DFT results

crystal  system  method  remark  Hf 4f core-level shift (CLS) referenced to the same atom in the defect-free cell [eV]
monoclinic-phase (001) HfO2 on top of a-SiO2  Hf atom (bonded to 6 O at 2.02 to 2.32 Å and 1 Hf at 3.73 Å; 2.1 Å from the defect's centre; 1.4 Å into the monoclinic HfO2 from the interface) at an O vacancy (charge 0; 1.8 Å into the monoclinic HfO2 from the interface) in a stack  r2SCAN ΔSCF on HSE06 geometries  atoms' shifts narrowly missed their lab check; one small model of the interface; the frozen core made Hf's shifts 21% too large in test molecules  -0.62